Q: What does optB86b-vdW give for orthorhombic TaVN₂ (space group Pmma)?
A: The E_f is -1.17 eV per atom.